Calculated properties

PBEsol, harmonic gives Y₃AlBr₃ (Pm-3m) (element: Y) a PBEsol rms displacement of Y along one axis at 298 K of 0.092 angstrom.